DFT results

Q: What does Boltzmann equation in r²SCAN+rVV10 give for monoclinic Sc2CaTe4 [P2/m]?
A: The wave-like tunneling fraction of the lattice thermal conductivity at 300 K from the Boltzmann transport equation with r2SCAN is 3.06 %, the ratio of largest to smallest principal lattice thermal conductivity at 300 K from the phonon Boltzmann equation at the r²SCAN level is 2.09, the κ_lat along the lowest-conductivity axis (T = 300 K, BTE, r²SCAN) is 2.77 W/(m K), the mean relative phonon linewidth at 300 K (BTE, r2SCAN) is 1.61 % and the direction-averaged lattice contribution to the thermal conductivity at 300 K from Boltzmann transport theory at the r2SCAN level is 4.46 W/(m K).

Q: What does Boltzmann equation in r²SCAN+rVV10 give for cubic ordered Hg0.25Cd0.75Se [P-43m]?
A: The wave-like tunneling fraction of the lattice thermal conductivity at 300 K from the Boltzmann transport equation with r2SCAN is 8.81 %, the ratio of largest to smallest principal lattice thermal conductivity at 300 K from the phonon Boltzmann equation at the r²SCAN level is 1.00, the κ_lat along the lowest-conductivity axis (T = 300 K, BTE, r²SCAN) is 1.19 W/(m K), the mean relative phonon linewidth at 300 K (BTE, r2SCAN) is 3.40 % and the direction-averaged lattice contribution to the thermal conductivity at 300 K from Boltzmann transport theory at the r2SCAN level is 1.19 W/(m K).

Task: estimate the Boltzmann equation in r²SCAN result for stannite GaZn2CuSe4 [I-42m].
Answer: wave-like tunneling fraction of the lattice thermal conductivity at 300 K from the Boltzmann transport equation with r2SCAN 1.84 %, ratio of largest to smallest principal lattice thermal conductivity at 300 K from the phonon Boltzmann equation at the r²SCAN level 1.09, κ_lat along the lowest-conductivity axis (T = 300 K, BTE, r²SCAN) 9.21 W/(m K), mean relative phonon linewidth at 300 K (BTE, r2SCAN) 1.37 % and direction-averaged lattice contribution to the thermal conductivity at 300 K from Boltzmann transport theory at the r2SCAN level 9.47 W/(m K)

Q: What does Boltzmann equation in r²SCAN give for tetragonal ZrCu4Se4 [I-42m]?
A: The wave-like tunneling fraction of the lattice thermal conductivity at 300 K from the Boltzmann transport equation with r2SCAN is 6.13 %, the ratio of largest to smallest principal lattice thermal conductivity at 300 K from the phonon Boltzmann equation at the r²SCAN level is 1.32, the κ_lat along the lowest-conductivity axis (T = 300 K, BTE, r²SCAN) is 1.60 W/(m K), the mean relative phonon linewidth at 300 K (BTE, r2SCAN) is 3.90 % and the r2SCAN direction-averaged lattice thermal conductivity κ_L at 300 K is 1.94 W/(m K).

Task: estimate the Boltzmann equation in r²SCAN+rVV10 result for monoclinic WSn2O5 [P2_1/c].
Answer: wave-like tunneling fraction of the lattice thermal conductivity at 300 K from the Boltzmann transport equation with r2SCAN 28.19 % and mean phonon Γ/ω (r2SCAN+vdW, 300 K) 3.5 %

Task: estimate the Boltzmann equation in r²SCAN result for monoclinic In2HgCu2S5 [Cm].
Answer: wave-like tunneling fraction of the lattice thermal conductivity at 300 K from the Boltzmann transport equation with r2SCAN 7.53 % and mean relative phonon linewidth at 300 K (BTE, r2SCAN) 3.39 %

Task: estimate the Boltzmann equation in r²SCAN+rVV10 result for monoclinic SnTeS [P2_1/c].
Answer: wave-like tunneling fraction of the lattice thermal conductivity at 300 K from the Boltzmann transport equation with r2SCAN 4.27 %, ratio of largest to smallest principal lattice thermal conductivity at 300 K from the phonon Boltzmann equation at the r²SCAN level 1.91, κ_lat along the lowest-conductivity axis (T = 300 K, BTE, r²SCAN) 0.86 W/(m K), mean relative phonon linewidth at 300 K (BTE, r2SCAN) 1.83 % and mean phonon thermal conductivity κ_ph at 300 K calculated using r2SCAN with van der Waals corrections 1.18 W/(m K)

Q: What does Boltzmann equation in r²SCAN give for Gd3ZnAlS7 [P63]?
A: The wave-like tunneling fraction of the lattice thermal conductivity at 300 K from the Boltzmann transport equation with r2SCAN is 15.21 % and the mode-averaged phonon linewidth normalized by frequency at 300 K with the r2SCAN meta-GGA is 2.0 %.

Task: estimate the Boltzmann equation in r²SCAN result for layered NbLiO2.
Answer: wave-like tunneling fraction of the lattice thermal conductivity at 300 K from the Boltzmann transport equation with r2SCAN 1.00 %, ratio of largest to smallest principal lattice thermal conductivity at 300 K from the phonon Boltzmann equation at the r²SCAN level 5.21, κ_lat along the lowest-conductivity axis (T = 300 K, BTE, r²SCAN) 5.34 W/(m K), mean relative phonon linewidth at 300 K (BTE, r2SCAN) 1.50 % and r2SCAN direction-averaged lattice thermal conductivity κ_L at 300 K 20.33 W/(m K)

Task: estimate the Boltzmann equation in r²SCAN result for tetragonal AsPO5 [P4_12_12].
Answer: wave-like tunneling fraction of the lattice thermal conductivity at 300 K from the Boltzmann transport equation with r2SCAN 4.68 %, ratio of largest to smallest principal lattice thermal conductivity at 300 K from the phonon Boltzmann equation at the r²SCAN level 2.53, κ_lat along the lowest-conductivity axis (T = 300 K, BTE, r²SCAN) 6.13 W/(m K), mean relative phonon linewidth at 300 K (BTE, r2SCAN) 1.30 % and r2SCAN direction-averaged lattice thermal conductivity κ_L at 300 K 9.26 W/(m K)

Task: estimate the Boltzmann equation in r²SCAN result for triclinic Nb2Ca2O7 [P-1].
Answer: wave-like tunneling fraction of the lattice thermal conductivity at 300 K from the Boltzmann transport equation with r2SCAN 19.90 %, r2SCAN anisotropy ratio (max/min) of the lattice thermal conductivity κ_L at 300 K 1.34, lattice thermal conductivity along the least conductive direction at 300 K (r2SCAN) 2.23 W/(m K), mode-averaged phonon linewidth normalized by frequency at 300 K with the r2SCAN meta-GGA 3.0 % and direction-averaged lattice contribution to the thermal conductivity at 300 K from Boltzmann transport theory at the r2SCAN level 2.56 W/(m K)

Task: estimate the Boltzmann equation in r²SCAN+rVV10 result for AgCuZnSnTe4 [I-4].
Answer: wave-like tunneling fraction of the lattice thermal conductivity at 300 K from the Boltzmann transport equation with r2SCAN 2.00 % and mean phonon Γ/ω (r2SCAN+vdW, 300 K) 2.0 %

Q: What does Boltzmann equation in r²SCAN+rVV10 give for trigonal Mg5BaAs4 [P-3m1]?
A: The wave-like tunneling fraction of the lattice thermal conductivity at 300 K from the Boltzmann transport equation with r2SCAN is 10.99 %, the maximum-to-minimum directional phonon thermal conductivity ratio at 300 K from vdW-corrected r²SCAN is 1.04, the minimum over directions of the lattice thermal conductivity (LTC) at 300 K using r²SCAN with a dispersion correction is 1.67 W/(m K), the mean phonon Γ/ω (r2SCAN+vdW, 300 K) is 3.3 % and the direction-averaged lattice contribution to the thermal conductivity at 300 K from Boltzmann transport theory at the r2SCAN level is 1.71 W/(m K).

Q: What does Boltzmann equation in r²SCAN+D4 give for trigonal BiGeTe3 [P-31m]?
A: The wave-like tunneling fraction of the lattice thermal conductivity at 300 K from the Boltzmann transport equation with r2SCAN is 4.09 %, the direction-averaged lattice contribution to the thermal conductivity at 300 K from Boltzmann transport theory at the r2SCAN level is 2.03 W/(m K), the mean phonon Γ/ω (r2SCAN+vdW, 300 K) is 1.7 %, the minimum over directions of the lattice thermal conductivity (LTC) at 300 K using r²SCAN with a dispersion correction is 0.721 W/(m K) and the ratio of largest to smallest principal lattice thermal conductivity at 300 K from the phonon Boltzmann equation at the r²SCAN level is 3.73.

Task: estimate the Boltzmann equation in r²SCAN result for monoclinic MoHfSb4 [Cm].
Answer: wave-like tunneling fraction of the lattice thermal conductivity at 300 K from the Boltzmann transport equation with r2SCAN 0.69 % and mode-averaged phonon linewidth normalized by frequency at 300 K with the r2SCAN meta-GGA 0.6 %

Q: What does Boltzmann equation in r²SCAN give for Sr6SnO8 [Fm-3m]?
A: The wave-like tunneling fraction of the lattice thermal conductivity at 300 K from the Boltzmann transport equation with r2SCAN is 6.29 %, the ratio of largest to smallest principal lattice thermal conductivity at 300 K from the phonon Boltzmann equation at the r²SCAN level is 1.00, the κ_lat along the lowest-conductivity axis (T = 300 K, BTE, r²SCAN) is 5.39 W/(m K), the mean relative phonon linewidth at 300 K (BTE, r2SCAN) is 2.59 % and the r2SCAN direction-averaged lattice thermal conductivity κ_L at 300 K is 5.39 W/(m K).

Q: What does Boltzmann equation in r²SCAN give for tetragonal CdCuAgSiS4 [I-4]?
A: The wave-like tunneling fraction of the lattice thermal conductivity at 300 K from the Boltzmann transport equation with r2SCAN is 7.75 %, the ratio of largest to smallest principal lattice thermal conductivity at 300 K from the phonon Boltzmann equation at the r²SCAN level is 1.39, the κ_lat along the lowest-conductivity axis (T = 300 K, BTE, r²SCAN) is 1.28 W/(m K), the mean relative phonon linewidth at 300 K (BTE, r2SCAN) is 4.14 % and the direction-averaged lattice contribution to the thermal conductivity at 300 K from Boltzmann transport theory at the r2SCAN level is 1.61 W/(m K).

Q: What does Boltzmann equation in r²SCAN give for orthorhombic FeLa3O6 [Cmc2_1]?
A: The wave-like tunneling fraction of the lattice thermal conductivity at 300 K from the Boltzmann transport equation with r2SCAN is 11.88 % and the mode-averaged phonon linewidth normalized by frequency at 300 K with the r2SCAN meta-GGA is 2.6 %.

Task: estimate the Boltzmann equation in r²SCAN result for orthorhombic AlGd3O6 [Cmc2_1].
Answer: wave-like tunneling fraction of the lattice thermal conductivity at 300 K from the Boltzmann transport equation with r2SCAN 7.61 % and mode-averaged phonon linewidth normalized by frequency at 300 K with the r2SCAN meta-GGA 2.0 %

Q: What does Boltzmann equation in r²SCAN give for monoclinic Al2Cu2Se3S [C2]?
A: The wave-like tunneling fraction of the lattice thermal conductivity at 300 K from the Boltzmann transport equation with r2SCAN is 1.67 %, the ratio of largest to smallest principal lattice thermal conductivity at 300 K from the phonon Boltzmann equation at the r²SCAN level is 1.09, the lattice thermal conductivity along the least conductive direction at 300 K (r2SCAN) is 5.54 W/(m K), the mean relative phonon linewidth at 300 K (BTE, r2SCAN) is 2.33 % and the direction-averaged lattice contribution to the thermal conductivity at 300 K from Boltzmann transport theory at the r2SCAN level is 5.75 W/(m K).

Task: estimate the Boltzmann equation in r²SCAN result for Y3AlO6 [Cmc21].
Answer: wave-like tunneling fraction of the lattice thermal conductivity at 300 K from the Boltzmann transport equation with r2SCAN 8.43 %, κ_lat along the lowest-conductivity axis (T = 300 K, BTE, r²SCAN) 4.03 W/(m K), mean relative phonon linewidth at 300 K (BTE, r2SCAN) 1.81 % and r2SCAN direction-averaged lattice thermal conductivity κ_L at 300 K 5.32 W/(m K)

Q: What does Boltzmann equation in r²SCAN+rVV10 give for monoclinic ScBiO4 [P2/c]?
A: The wave-like tunneling fraction of the lattice thermal conductivity at 300 K from the Boltzmann transport equation with r2SCAN is 2.48 %, the ratio of largest to smallest principal lattice thermal conductivity at 300 K from the phonon Boltzmann equation at the r²SCAN level is 1.23, the κ_lat along the lowest-conductivity axis (T = 300 K, BTE, r²SCAN) is 10.23 W/(m K), the mean relative phonon linewidth at 300 K (BTE, r2SCAN) is 1.25 % and the direction-averaged lattice contribution to the thermal conductivity at 300 K from Boltzmann transport theory at the r2SCAN level is 11.55 W/(m K).

Task: estimate the Boltzmann equation in r²SCAN result for half-Heusler RhScTe.
Answer: wave-like tunneling fraction of the lattice thermal conductivity at 300 K from the Boltzmann transport equation with r2SCAN 0.26 %, ratio of largest to smallest principal lattice thermal conductivity at 300 K from the phonon Boltzmann equation at the r²SCAN level 1.00, κ_lat along the lowest-conductivity axis (T = 300 K, BTE, r²SCAN) 13.13 W/(m K), mean relative phonon linewidth at 300 K (BTE, r2SCAN) 0.49 % and direction-averaged lattice contribution to the thermal conductivity at 300 K from Boltzmann transport theory at the r2SCAN level 13.13 W/(m K)

Task: estimate the Boltzmann equation in r²SCAN result for anti-bixbyite Mg3N2.
Answer: wave-like tunneling fraction of the lattice thermal conductivity at 300 K from the Boltzmann transport equation with r2SCAN 7.22 %, ratio of largest to smallest principal lattice thermal conductivity at 300 K from the phonon Boltzmann equation at the r²SCAN level 1.00, κ_lat along the lowest-conductivity axis (T = 300 K, BTE, r²SCAN) 14.47 W/(m K), mean relative phonon linewidth at 300 K (BTE, r2SCAN) 1.07 % and r2SCAN direction-averaged lattice thermal conductivity κ_L at 300 K 14.5 W/(m K)

Experimentally, AlAs (F-43m) has a thermal conductivity of 0.91 W/(cm K).
Task: estimate the Boltzmann equation in r²SCAN result for B3 AlAs.
Answer: wave-like tunneling fraction of the lattice thermal conductivity at 300 K from the Boltzmann transport equation with r2SCAN 0.32 %, ratio of largest to smallest principal lattice thermal conductivity at 300 K from the phonon Boltzmann equation at the r²SCAN level 1.00, lattice thermal conductivity along the least conductive direction at 300 K (r2SCAN) 101.9 W/(m K), mean relative phonon linewidth at 300 K (BTE, r2SCAN) 0.28 % and direction-averaged lattice contribution to the thermal conductivity at 300 K from Boltzmann transport theory at the r2SCAN level 101.92 W/(m K)

Q: What does Boltzmann equation in r²SCAN+rVV10 give for CdAlSbSe [R3m]?
A: The wave-like tunneling fraction of the lattice thermal conductivity at 300 K from the Boltzmann transport equation with r2SCAN is 0.64 %, the maximum-to-minimum directional phonon thermal conductivity ratio at 300 K from vdW-corrected r²SCAN is 1.21, the minimum over directions of the lattice thermal conductivity (LTC) at 300 K using r²SCAN with a dispersion correction is 7.72 W/(m K), the mean phonon Γ/ω (r2SCAN+vdW, 300 K) is 1.1 % and the direction-averaged lattice contribution to the thermal conductivity at 300 K from Boltzmann transport theory at the r2SCAN level is 8.82 W/(m K).

Q: What does Boltzmann equation in r²SCAN give for orthorhombic EuBr2 [Pnnm]?
A: The wave-like tunneling fraction of the lattice thermal conductivity at 300 K from the Boltzmann transport equation with r2SCAN is 18.62 % and the mean relative phonon linewidth at 300 K (BTE, r2SCAN) is 6.60 %.

Task: estimate the Boltzmann equation in r²SCAN result for monoclinic Al4PbO7 [C2/c].
Answer: wave-like tunneling fraction of the lattice thermal conductivity at 300 K from the Boltzmann transport equation with r2SCAN 11.85 %, mode-averaged phonon linewidth normalized by frequency at 300 K with the r2SCAN meta-GGA 1.5 % and r2SCAN direction-averaged lattice thermal conductivity κ_L at 300 K 5.01 W/(m K)

Q: What does Boltzmann equation in r²SCAN give for Ni2FeSbO6 [R3]?
A: The wave-like tunneling fraction of the lattice thermal conductivity at 300 K from the Boltzmann transport equation with r2SCAN is 1.89 % and the mean relative phonon linewidth at 300 K (BTE, r2SCAN) is 1.43 %.

Task: estimate the Boltzmann equation in r²SCAN result for Mg2Pt3O8 [R-3m].
Answer: wave-like tunneling fraction of the lattice thermal conductivity at 300 K from the Boltzmann transport equation with r2SCAN 1.60 %, ratio of largest to smallest principal lattice thermal conductivity at 300 K from the phonon Boltzmann equation at the r²SCAN level 2.22, κ_lat along the lowest-conductivity axis (T = 300 K, BTE, r²SCAN) 11.95 W/(m K), mode-averaged phonon linewidth normalized by frequency at 300 K with the r2SCAN meta-GGA 1.4 % and r2SCAN direction-averaged lattice thermal conductivity κ_L at 300 K 21.67 W/(m K)

Q: What does Boltzmann equation in r²SCAN+rVV10 give for tetragonal BeMgTe2 [I-42d]?
A: The wave-like tunneling fraction of the lattice thermal conductivity at 300 K from the Boltzmann transport equation with r2SCAN is 0.73 %, the ratio of largest to smallest principal lattice thermal conductivity at 300 K from the phonon Boltzmann equation at the r²SCAN level is 1.13, the κ_lat along the lowest-conductivity axis (T = 300 K, BTE, r²SCAN) is 14.19 W/(m K), the mean relative phonon linewidth at 300 K (BTE, r2SCAN) is 0.49 % and the mean phonon thermal conductivity κ_ph at 300 K calculated using r2SCAN with van der Waals corrections is 15.4 W/(m K).

Task: estimate the Boltzmann equation in r²SCAN+rVV10 result for orthorhombic Rb2SeS2 [Cmc2_1].
Answer: wave-like tunneling fraction of the lattice thermal conductivity at 300 K from the Boltzmann transport equation with r2SCAN 13.09 %, ratio of largest to smallest principal lattice thermal conductivity at 300 K from the phonon Boltzmann equation at the r²SCAN level 1.13, κ_lat along the lowest-conductivity axis (T = 300 K, BTE, r²SCAN) 0.80 W/(m K), mean relative phonon linewidth at 300 K (BTE, r2SCAN) 4.91 % and direction-averaged lattice contribution to the thermal conductivity at 300 K from Boltzmann transport theory at the r2SCAN level 0.84 W/(m K)